Computed values

Compound & Theory & Remark & Result \\
\hline
CuGaO2:Mg ([Mg] = 10^20.48 cm⁻³, growth temperature 1080 °C, anion share 0.75, Cu share 0.5) & our DFT code (r2SCAN) & - & log10 of the holes per cm³ 20.07; log10 of the compensating charge per cm³ 15.7 \\
WSe2, doped with 10^20.46 cm⁻³ Nb, grown at 1100 °C with anion share 0.85 & our DFT code (r2SCAN) & - & log10 of the holes per cm³ 20.46; acceptor level 0.0823 eV; log10 of the solubility per cm³ 20.96; supersaturation -0.324 eV \\
aluminum-doped 4H-SiC with a doping concentration of 10^19.58 cm⁻³, grown at 1950 °C, an anion share of 0.5 and a hydrogen pressure of 10^−1 bar & our DFT code (r2SCAN) & hydrogen from H2 or its compound with the anion, whichever gives it the lower chemical potential & log10 of the holes per cm³ 18.84; log10 of the compensating charge per cm³ 14.64; supersaturation -0.703 eV \\
ZnTe with P impurities at 10^17 cm⁻³, grown at 400 °C under conditions corresponding to 0.3 on a scale from anion-poor (0) to anion-rich (1) & VASP (PBEsol) & - & log10 of the holes per cm³ 16.97; supersaturation -0.573 eV \\
ZnTe with 35% CdTe, doped with 10^17 cm⁻³ As, grown at 900 °C with anion share 0 & our DFT code (r2SCAN) & - & log10 of the holes per cm³ 17.44; log10 of the solubility per cm³ 20.10; supersaturation -1.32 eV \\
AlSb, doped with 10^18.7 cm⁻³ Ge, grown at 900 °C with anion share 0 & our DFT code (r2SCAN) & - & log10 of the holes per cm³ 18.70; supersaturation -0.845 eV \\
germanium–silicon containing 50% silicon and 10^17.1 boron atoms/cm³, grown at 450 °C in a hydrogen ambient of 10^−4 bar & VASP (PBEsol with hybrid band edges) & - & log10 of the holes per cm³ 17.08; acceptor level 0.0172 eV; supersaturation -0.105 eV \\
WS2 with Nb impurities at 10^18.4 cm⁻³, grown at 900 °C under conditions corresponding to 0 on a scale from anion-poor (0) to anion-rich (1) & VASP (PBEsol with hybrid band edges) & - & log10 of the holes per cm³ 17.27; supersaturation -0.590 eV \\
AlSb with Cd impurities at 10^20.45 cm⁻³, grown at 700 °C under conditions corresponding to 0.75 on a scale from anion-poor (0) to anion-rich (1) & our DFT code (r2SCAN) & - & log10 of the holes per cm³ 20.43; log10 of the solubility per cm³ 19.92; supersaturation 0.256 eV \\
GaP:Zn (20% GaAs, [Zn] = 10^19.3 cm⁻³, growth temperature 1000 °C, anion share 0.48) & HSE (33% exact exchange) defect energies in mass action & - & log10 of the holes per cm³ 19.29; supersaturation -0.171 eV \\
ZnTe, doped with 10^17.5 cm⁻³ P and 10^17.5 cm⁻³ S, grown at 500 °C with anion share 0.5 & HSE (33% exact exchange) defect energies in mass action & - & log10 of the holes per cm³ 17.42; supersaturation -0.0601 eV \\
AlSb, doped with 10^19.76 cm⁻³ Zn, grown at 900 °C with anion share 0.8 and 10^−1 bar of hydrogen, annealed at 450 °C & VASP (PBEsol with hybrid band edges) & - & log10 of the holes per cm³ 19.74; log10 of the solubility per cm³ 20.18; supersaturation -0.168 eV \\
CdTe with Li impurities at 10^17 cm⁻³, grown at 700 °C under conditions corresponding to 0.1 on a scale from anion-poor (0) to anion-rich (1) & VASP (PBEsol) & - & log10 of the holes per cm³ 14.73; log10 of the compensating charge per cm³ 16.95; log10 of the solubility per cm³ 20.89; supersaturation -0.713 eV \\
CuI:Li (25% CuBr, [Li] = 10^18.3 cm⁻³, growth temperature 225 °C, anion share 1) & VASP (PBEsol with hybrid band edges) & - & log10 of the holes per cm³ 18.73; log10 of the compensating charge per cm³ 17.07 \\
Si, doped with 10^20.16 cm⁻³ Tl, grown at 900 °C & our DFT code (r2SCAN) & - & log10 of the holes per cm³ 19.55; acceptor level 0.122 eV \\
CuAlO2 doped to 10^20.6 cm⁻³ with magnesium, grown at 1070 °C in 10^0 bar of hydrogen with anion and copper shares of 0.7 and 1 respectively, and subsequently annealed at 600 °C & HSE06 defect energies in mass-action equilibrium & hydrogen from H2 or its compound with the anion, whichever gives it the lower chemical potential & log10 of the holes per cm³ 18.17; log10 of the compensating charge per cm³ 14.5; supersaturation 0.0843 eV \\
gallium-doped silicon grown at 1200 °C with a dopant concentration of 10^20.4 cm⁻³ & VASP (PBEsol with hybrid band edges) & - & log10 of the holes per cm³ 20.40; log10 of the solubility per cm³ 20.04; supersaturation 0.219 eV \\
ZnTe:As (11% ZnSe, [As] = 10^17.3 cm⁻³, growth temperature 800 °C, anion share 0.5) & VASP (PBEsol with hybrid band edges) & - & log10 of the holes per cm³ 17.10; acceptor level 0.0900 eV; log10 of the solubility per cm³ 18.54; supersaturation -0.503 eV \\
Si co-doped with B (10^18 cm⁻³) and C (10^19 cm⁻³) and grown at 1000 °C & VASP (PBEsol) & - & log10 of the holes per cm³ 17.96; log10 of the solubility per cm³ 19.91; supersaturation 1.03 eV \\
gallium-doped germanium grown at 900 °C with a dopant concentration of 10^20.6 cm⁻³ & our DFT code (r2SCAN) & - & log10 of the holes per cm³ 20.60 \\
GaSb, doped with 10^19.38 cm⁻³ Zn, grown at 400 °C with anion share 1 and 10^−1 bar of hydrogen, annealed at 400 °C & VASP (PBEsol with hybrid band edges) & - & log10 of the holes per cm³ 19.38; acceptor level 0.0107 eV; log10 of the compensating charge per cm³ 14.45; supersaturation -0.327 eV \\
carbon-doped GaP with a dopant concentration of 10^18.1 cm⁻³, annealed at 500 °C after growth at 1000 °C, an anion share of 0 and a hydrogen pressure of 10^−2 bar & VASP (PBEsol) & - & log10 of the holes per cm³ 18.01; acceptor level 0.0392 eV; supersaturation 0.394 eV \\
GaAs:Zn (40% AlAs, [Zn] = 10^19 cm⁻³, growth temperature 650 °C, anion share 0.3) & VASP (PBEsol with hybrid band edges) & - & log10 of the holes per cm³ 18.62; log10 of the compensating charge per cm³ 18.04; supersaturation 0.115 eV \\
GaSb, doped with 10^18.1 cm⁻³ Be, grown at 520 °C with anion share 0.5 & our DFT code (r2SCAN) & - & log10 of the holes per cm³ 18.27; acceptor level 0.00997 eV; supersaturation -0.615 eV \\